First-principles data

Q: What does TASK give for H interstitial near the GeO2–Ge(001) interface (0.1 Å into the Ge from interface 2, bonded to 1 O at charge +1, bonded to 1 O at charge -1) (remark: one site in one model; the H stays a proton, with its electrons on the stack's own atoms; the same calculation in HSE06 missed its lab check)?
A: The E(+1/-1) − E_V, with E_V of Ge is 0.35 eV.